Simulation summary

intermetallic Zr₃TaNi₂ in Fmm2 was studied in DFT-r2SCAN, where its ΔEf equals -0.26 eV per atom.
Within DFT-r2SCAN, K₃Ac₂CdO₆ (potassium actinium cadmium oxide) in C2/m is found to have a ΔEf of -2.17 eV per atom.
Within r2SCAN+U, Bi₂CoRuO₈ (bismuth cobalt ruthenium oxide) in Cmmm is found to have a ΔEf of -1.13 eV per atom.
CoP₃O₉ in P2₁2₁2₁ was studied in r2SCAN+U, where its ΔEf equals -2.15 eV per atom.
Bi₂O₅B in Cmc2₁ was studied in DFT-r2SCAN, where its ΔEf equals -1.58 eV per atom.
Within DFT-r2SCAN, La₂Si (lanthanum silicide) in Pnma is found to have a ΔEf of -0.59 eV per atom.
La₂ZnPdO₆ (lanthanum zinc palladium oxide) in R3̄ was studied in DFT-r2SCAN, where its ΔEf equals -2.41 eV per atom.
C₁₄H₁₅ClN₂ in P2₁ was studied in r2SCAN+rVV10, where its ΔEf equals -0.05 eV per atom.
Within DFT-r2SCAN, LaGdZn₆Si₃ (lanthanum gadolinium zinc silicide) in P6̄ is found to have a ΔEf of -0.45 eV per atom.
Within DFT-r2SCAN, Pd₄Ca₂GeSi₃ in P4̄m2 is found to have a ΔEf of -0.74 eV per atom.
KBaIrH₆ (potassium barium iridium hydride) in F4̄3m was studied in DFT-r2SCAN, where its ΔEf equals -0.65 eV per atom.
ScVO₃ (scandium vanadium oxide) in R3̄ was studied in r2SCAN+U, where its ΔEf equals -3.19 eV per atom.
SrGdAgS₃ (strontium gadolinium silver sulfide) in C2/m was studied in DFT-r2SCAN, where its ΔEf equals -1.85 eV per atom.
NaMgPuCl₆ (sodium magnesium plutonium chloride) in P3̄1c was studied in r2SCAN+rVV10, where its ΔEf equals -2.30 eV per atom.
Ba₂IrAuN (barium iridium gold nitride) in P4/mmm was studied in r2SCAN+rVV10, where its ΔEf equals -0.77 eV per atom.
Within DFT-r2SCAN, intermetallic CoPt₆In in P4/mmm is found to have a ΔEf of -0.27 eV per atom.